Computed values

| compound | symmetry | system | method | net spin moment of the cell [μB] | largest spin moment on one atom [μB] |
|---|---|---|---|---|---|
| tetragonal TiSi₄C₅ | I4̄ | Va_{Ti}⁰ center, 40-site supercell | r²SCAN | 4 | 0.504 |